DFT results

monoclinic ZrCl₄ in P2/c, No. 13 by PBE+D3(BJ) (remark: doubtful) -> me* 3.17 m_0
Al2SSe in P-6m2 by PBE+D3(BJ) -> me* 0.50 m_0